Simulation summary

Formula  Case  Method  Remark  Result
free-standing rutile (P42/mnm) GeO2(101) slab with 6 cation layers  1 O per face swapped for 2 F each, both faces, 2×1 cell of area 46 Å²  r2SCAN+rVV10  not checked against measurements  average bond length of surface F bonded to 1 cation 1.73 angstrom; average Bader charge of surface F bonded to 1 cation -0.69 e; ⟨dM–O⟩ for surface μ_2-O 1.79 angstrom; average Bader charge of 2-fold coordinated surface O -1.20 e; ⟨dM–O⟩ for surface μ_3-O 1.90 angstrom; average Bader charge of 3-fold coordinated surface O -1.28 e
a free-standing (111) film of 2 cation layers cut from polar orthorhombic (Pca21) HfO2  polar axis c, with 4 × (O replaced by 2 F) on each face per 45 Å² cell  r2SCAN+rVV10  not checked against measurements; it may have no barrier to the lower form; only metastable  mean bond length of F bound to 1 cation (at the polarization's negative face) 1.88 Å; mean Bader charge of F bound to 1 cation (at the polarization's negative face) -0.64 e; average bond length of 2-fold coordinated F at the negative polar surface 2.08 angstrom; mean QTAIM charge of F coordinated by 2 cations at the negative-polarization surface -0.72 e; average bond length of 3-fold coordinated F at the negative polar surface 2.19 angstrom; mean QTAIM charge of F coordinated by 3 cations at the negative-polarization surface -0.76 e